Formula	Symmetry	System	Theory	Remark	E_vac − EF [eV]
AuAg	Pmma	(001) surface, 20.0 Å film	OFR2	-	4.88
Ti-Ta-Ru compound Ti₄TaRu	C2/m	(010) face, film 8.9 angstroms in thickness	optB88-vdW	-	4.02
Ti-Au-Al compound TiAuAl	-	film, in (112̄0) orientation,, ~9 Å thick, outermost Al replaced by Ga	r2SCAN	-	4.67
Ag-In-Sn compound Ag₂In₂Sn	P4/mbm	(101) face, film 9.1 angstroms in thickness	r²SCAN+SOC	-	4.07
LaCu2SnSb	-	(110) film, about 9 Å thick ({100} on the underlying tetragonal axes), with Au for the outermost Cu	PBEsol	-	4.00
Ni2Sn	P63/mmc	(11-20) surface, 8.5 Å film	r2SCAN	-	4.73
hafnium tungsten silicide Hf₂WSi₂	P4/mbm	(100) face, film 6.6 angstroms in thickness	r2SCAN	-	4.11
BrISc	P2₁/m	2D sheet, 2-layer	LDA	-	3.45
titanium cobalt nickel silicide Ti₂CoNi₂Si₄	P3m1	(112̄0) face, film 7.7 angstroms in thickness	PBEsol	-	4.43
W-Rh-Cu compound WRh₂Cu	I4/mmm	(100) face, film 5.8 angstroms in thickness	r²SCAN+SOC	-	4.86
Pt-Ni compound Pt₂Ni₃	I4/mmm	(110) face, film 5.7 angstroms in thickness	PBEsol	-	5.40
Hf-Fe-Ir-Ga compound HfFeIrGa	F4̄3m	(110) face, film 4.3 angstroms in thickness	HSE03	doubtful: this k-mesh is coarse for a metal	4.07
Gd-Pd-Bi compound GdPdBi	F4̄3m	(110) face, film 11.8 angstroms in thickness	HSE06	-	3.54
Pd8Au2Te	C2/m	(110) surface, 11.6 Å film	HSE06	-	4.91
NiAs-type cobalt monoantimonide(112̄0) surface	-	film 7.6 angstroms in thickness	HSE06	-	4.97
HfRh6Al5	Cmmm	(010) surface, 12.6 Å film	r²SCAN+SOC	-	4.94
Hf-Zr-Cu compound HfZrCu₃	Cmcm	(010) face, film 12.6 angstroms in thickness	HSE06	-	3.41
Mg3Ag2Ga9	C2/m	(100) surface, 12.0 Å film	PBEsol	-	4.00
Pd-Cu-Sn compound Pd₄CuSn	C2/m	(010) face, film 12.9 angstroms in thickness	AM05	-	4.37
VPt4	I4/m	(110) surface, 8.7 Å film	r²SCAN+SOC	-	5.07
InGaSSe	-	Si substituting for Ga in a sheet, 1 in 9	r2SCAN	doubtful	4.19
lanthanum ruthenium germanide LaRu₂Ge₂	I4/mmm	(100) face, film 4.3 angstroms in thickness	r2SCAN	-	4.17
Ir-Ni compound Ir₄Ni	I4/m	(100) face, film 8.9 angstroms in thickness	vdW-DF3-opt2	-	5.30
AlCu₂Se₂Te(100) surface	Cmc2₁	film 5.9 angstroms in thickness	vdW-DF2	-	5.59